According to r²SCAN, N-terminated rock-salt TaN(111), 7 atomic planes thick, sandwiched between CsCl-type RhAl(110) (bottom/middle/top, surface cell ratio 8:12:8, ε_max = 2.9%, in-plane rotation of close-packed rows between adjacent crystals 7° (lower interface), 7° (upper interface)) (remark: an idealized interface; a layer is distorted or partly rebuilt) has an interplanar spacing across the interface between TaN and the upper RhAl of 3.01 Å, a d_min(N-Al) between the TaN and the top RhAl of 3.02 Å and a d_min(N-Rh) between the TaN and the top RhAl of 3.31 Å.